[ωB97M-V//r2SCAN+rVV10] amorphous SiO2 with 4.1 OH per nm², reaction O-H* + HfI4 → O-HfI3* + HI at a full inhibitor layer of trimethoxy(propyl)silane (bound by Si(nPr)(OMe)3 + H* → SiC5H13O2* + CH4O; 2.8 per nm²), less one molecule per cell,, 1.45 nm² cell (remark: not checked against measurements; one patch of a glass that a learned potential made; the slab has a lower form): transition-state energy (relative to the separated reactants) = -0.92 eV, activation barrier (from the adsorbed state) = 0.75 eV, shift of the transition-state energy by the inhibitor (inhibited less uninhibited surface, each at its best site) = -0.09 eV, reaction energy (from the separated reactants to the adsorbed products) = -1.37 eV, reaction energy (from the separated reactants to the separated products) = -1.10 eV
[r2SCAN+rVV10] amorphous TiO₂ with 4.1 OH/nm², reaction O-H* + HfCl4 → O-HfCl3* + HCl at a full inhibitor layer of butanethiol (bound by BuSH + OH* → C4H9S* + H2O; 2.7 per nm²), 1.46 nm² supercell (remark: not checked against measurements; an unconfirmed saddle; one patch of a glass that a learned potential made): transition-state energy (relative to the separated reactants) = -0.96 eV, activation barrier (from the adsorbed state) = 1.07 eV, shift of the transition-state energy by the inhibitor (inhibited less uninhibited surface, each at its best site) = 0.51 eV
[ωB97M-V//r2SCAN+rVV10] amorphous Al₂O₃ with 7.2 OH/nm², reaction O-H* + Ru(EtCp)2 → O-Ru(EtCp)* + EtCpH (Ru(EtCp)2 = bis(ethylcyclopentadienyl)ruthenium) at a full inhibitor layer of (dimethylamino)trimethylsilane (bound by SiMe3(NMe2) + H* → SiC3H9* + C2H7N; 2.7 per nm²), 1.11 nm² supercell (remark: not checked against measurements; a higher saddle may lie on the way; from a constrained structure, not a true saddle; one patch of a glass that a learned potential made; the slab has a lower form): transition-state energy (relative to the separated reactants) = 2.70 eV, activation barrier (from the adsorbed state) = 3.58 eV, shift of the transition-state energy by the inhibitor (inhibited less uninhibited surface, each at its best site) = 1.67 eV
[optB88-vdW//r2SCAN+rVV10] pristine Ru(0001), reaction [C4H9S]* + RuCpEt(CO)2 → [C4H9S]Ru(C5H5)Et(CO)* + CO (RuCpEt(CO)2 = dicarbonyl(cyclopentadienyl)(ethyl)ruthenium) at a full inhibitor layer of butanethiol (bound by BuSH → C4H9S* + ½ H2; 5.7 per nm²), less one molecule per cell,, 1.57 nm² supercell (remark: not checked against measurements; from a constrained structure, not a true saddle): transition-state energy (relative to the separated reactants) = 2.04 eV, activation barrier (from the adsorbed state) = 2.85 eV
[optB88-vdW//r2SCAN+rVV10] amorphous Si₃N₄, surface groups: 4.3 NH₂/nm² + 4.3 NH/nm², reaction N-H* + TaCl5 → N-TaCl4* + HCl, 1.16 nm² supercell (remark: r2SCAN+rVV10 missed its lab check on barriers; its edge-sharing tetrahedra may be unusually reactive; one patch of a glass that a learned potential made; the slab has a lower form): transition-state energy (relative to the separated reactants) = -1.03 eV
[r2SCAN+rVV10] pristine W(110), reaction HfCp(NMe2)3 → C11H22HfN3* + H* (by C-H scission; HfCp(NMe2)3 = (cyclopentadienyl)tris(dimethylamido)hafnium) at a full inhibitor layer of HCOOH (bound by HCOOH → CHO2* + ½ H2; 7.4 per nm²), 1.48 nm² supercell (remark: not checked against measurements; the inhibitors move aside, over an unknown barrier): transition-state energy (relative to the separated reactants) = 0.36 eV, activation barrier (from the adsorbed state) = 1.29 eV, shift of the transition-state energy by the inhibitor (inhibited less uninhibited surface, each at its best site) = 3.57 eV, reaction energy (from the separated reactants to the adsorbed products) = -0.25 eV
[optB88-vdW//r2SCAN+rVV10] pristine Mo(110), reaction Mo(NtBu)2(NMe2)2 → Mo(NtBu)(NMe2)2* + NtBu* (Mo(NtBu)2(NMe2)2 = bis(tert-butylimido)bis(dimethylamido)molybdenum) at a full inhibitor layer of pyridine (bound by pyridine → C5H4N* + ½ H2; 4.6 per nm²), less one molecule per cell,, 1.54 nm² supercell (remark: not checked against measurements; from a constrained structure, not a true saddle; its electronic state is in doubt; the inhibitors move aside, over an unknown barrier): transition-state energy (relative to the separated reactants) = 3.95 eV, activation barrier (from the adsorbed state) = 5.10 eV, shift of the transition-state energy by the inhibitor (inhibited less uninhibited surface, each at its best site) = 8.17 eV
[r2SCAN+rVV10] bare Co(0001), reaction [C2H5O]* + HfCl4 → Cl* + [C2H5O]HfCl3 at a full inhibitor layer of ethanol (bound by EtOH → C2H5O* + ½ H2; 5.4 per nm²), 1.47 nm² cell (remark: not checked against measurements; a lower path may exist; the top may be a constrained point on the way into the layer): transition-state energy (relative to the separated reactants) = 0.46 eV
[r2SCAN+rVV10] pristine Cu(111), reaction HfCl4 → HfCl3* + Cl* at a full inhibitor layer of 1-octanethiol (bound by OctSH → C8H17S* + ½ H2; 6.1 per nm²), 1.48 nm² supercell (remark: not checked against measurements; from a constrained structure, not a true saddle; the inhibitors move aside, over an unknown barrier): transition-state energy (relative to the separated reactants) = 2.99 eV, activation barrier (from the adsorbed state) = 3.28 eV, shift of the transition-state energy by the inhibitor (inhibited less uninhibited surface, each at its best site) = 4.10 eV
[PBE0-D3(BJ) on r2SCAN+rVV10 geometries] carbon-bridged OSG (SiCOH) with bridging CH₂:O = 1:3 (model Si₃₂C₁₆O₄₈H₃₂), reaction Si-C + HF → Si-F + H-C of one molecule with one Si-C bond, lowest among the bonds of this kind examined (remark: barely checked against measurements; the glass is a bond-switching model; probably about 0.2 eV too low, to judge by coupled cluster on molecules): transition-state energy (relative to the free gas and the empty glass) = 1.22 eV
[HSE06-D3(BJ)//r2SCAN+rVV10] amorphous HfO2 with 6.7 OH per nm², reaction SiPh(OMe)3 → SiPh(OMe)2* + OMe* (SiPh(OMe)3 = trimethoxy(phenyl)silane), 1.19 nm² cell (remark: r2SCAN+rVV10 missed its lab check on barriers; a lower path may exist; a proton moves first, over the path's highest saddle; one patch of a glass that a learned potential made; other bonds change too): transition-state energy (relative to the separated reactants, after a proton's move) = -1.79 eV